DFT results

β-FeP4(001) surface, 19.2 Å film
functional: LDA
remark: doubtful
work function: 5.44 eV

Pt2Ni3(001) surface [#12], 12.4 Å film
functional: PBEsol
work function: 4.89 eV

fluorite-type TiH2(111) surface, 23.0 Å film
functional: PBEsol
work function: 4.24 eV

TiTa3NbC5(010) surface [#44], 6.7 Å film
functional: PBE
work function: 3.51 eV